First-principles data

[r²SCAN] La7Ni9 [Pm-3m]: calculated density = 7.74 g/cm3, E_compound − E_competing phases = 157 meV per atom, cohesive energy of the solid = 4.45 eV atom⁻¹, electronic density of states at the Fermi level N(EF) = 0.98 per eV per atom
[r²SCAN] SnBaI [R-3m]: calculated density = 4.82 g/cm3, E_compound − E_competing phases = 61 meV per atom, cohesive energy of the solid = 3.52 eV atom⁻¹, electronic density of states at the Fermi level N(EF) = 0.05 per eV per atom
[r2SCAN+rVV10] RuZrSb [F-43m]: calculated density = 8.34 g/cm3, E_compound − E_competing phases = 78 meV per atom, cohesive energy of the solid = 5.78 eV atom⁻¹, electronic density of states at the Fermi level N(EF) = 1.31 per eV per atom
[r2SCAN+rVV10] GaInTe5 [I-4]: calculated density = 5.92 g/cm3, E_compound − E_competing phases = 5 meV per atom, cohesive energy of the solid = 2.89 eV atom⁻¹
[rev-vdW-DF2] lanthanum tritelluride [P2_1/m]: calculated density = 6.15 g/cm3, electronic density of states at the Fermi level N(EF) = 0.781 per eV per atom; vs experimental value: LaTe3 (orthorhombic (pseudotetragonal), Cmcm): density 6.88 g/cm³
[r²SCAN] RhGeAs [Pmn2_1]: calculated density = 8.20 g/cm3, E_compound − E_competing phases = 41 meV per atom, cohesive energy of the solid = 4.49 eV atom⁻¹, electronic density of states at the Fermi level N(EF) = 0.23 per eV per atom
[r2SCAN+rVV10] RbSiN2H [Pca2_1]: calculated density = 3.77 g/cm3, E_compound − E_competing phases = 0 meV per atom, cohesive energy of the solid = 4.33 eV atom⁻¹
[r²SCAN] trisodium dithiophosphate [Fmm2]: calculated density = 2.23 g/cm3, cohesive energy of the solid = 3.97 eV atom⁻¹
[r2SCAN+rVV10] RhZrGe [Pnma]: calculated density = 8.91 g/cm3, E_compound − E_competing phases = -94 meV per atom, cohesive energy of the solid = 6.31 eV atom⁻¹, electronic density of states at the Fermi level N(EF) = 0.61 per eV per atom
[r2SCAN+rVV10] ThPbI6 [P2_1/m]: calculated density = 6.46 g/cm3, E_compound − E_competing phases = -9 meV per atom, cohesive energy of the solid = 3.43 eV atom⁻¹
[r2SCAN+rVV10] LuNa3Br6 [P2_1/c]: calculated density = 4.28 g/cm3, E_compound − E_competing phases = 8 meV per atom, cohesive energy of the solid = 3.58 eV atom⁻¹
[r²SCAN] LuCuO2 [R-3m]: calculated density = 7.70 g/cm3, E_compound − E_competing phases = 28 meV per atom, cohesive energy of the solid = 6.01 eV atom⁻¹
[r²SCAN] Tb2Al3C3H2 [P6_3/mmc]: calculated density = 5.94 g/cm3, E_compound − E_competing phases = 24 meV per atom, electronic density of states at the Fermi level N(EF) = 0.15 per eV per atom
[r²SCAN] Ni4SmNdSi4 [P4/mmm]: calculated density = 6.90 g/cm3, E_compound − E_competing phases = 0 meV per atom, electronic density of states at the Fermi level N(EF) = 0.57 per eV per atom
[GGA-PBEsol] nickel digermanide [Cmce]: calculated density = 7.70 g/cm3, electronic density of states at the Fermi level N(EF) = 0.38 per eV per atom
[r²SCAN] r-BS [R-3m]: calculated density = 2.46 g/cm3, E_compound − E_competing phases = 6 meV per atom, cohesive energy of the solid = 5.05 eV atom⁻¹
[r²SCAN] ZnN2H4 [I-42d]: calculated density = 2.42 g/cm3, cohesive energy of the solid = 3.26 eV atom⁻¹; vs experimental value: ZnN2H4 (amorphous): density 2.13 g/cm³ (298 K)
[r²SCAN] Al8ZnAs9 [P3m1]: calculated density = 3.86 g/cm3, E_compound − E_competing phases = 33 meV per atom, cohesive energy of the solid = 3.66 eV atom⁻¹, electronic density of states at the Fermi level N(EF) = 0.16 per eV per atom
[r²SCAN] TaSrF7 [P2_1]: calculated density = 4.60 g/cm3, cohesive energy of the solid = 5.54 eV atom⁻¹
[r2SCAN+rVV10] Cs2CaMgCl6 [Fm-3m]: calculated density = 3.22 g/cm3, E_compound − E_competing phases = -2 meV per atom, cohesive energy of the solid = 3.87 eV atom⁻¹
[r²SCAN] magnesium selenite [Pnma]: calculated density = 4.42 g/cm3, E_compound − E_competing phases = 37 meV per atom, cohesive energy of the solid = 4.31 eV atom⁻¹
[r2SCAN+U] FeMnSr2O6 [Fm-3m]: calculated density = 5.57 g/cm3, E_compound − E_competing phases = 26 meV per atom, electronic density of states at the Fermi level N(EF) = 0.31 per eV per atom
[BEEF-vdW] Ra3Pd8 [C2/m]: calculated density = 9.06 g/cm3, electronic density of states at the Fermi level N(EF) = 0.65 per eV per atom
[r²SCAN] GaNiGe [F-43m]: calculated density = 7.51 g/cm3, E_compound − E_competing phases = 30 meV per atom, cohesive energy of the solid = 4.06 eV atom⁻¹, electronic density of states at the Fermi level N(EF) = 0.33 per eV per atom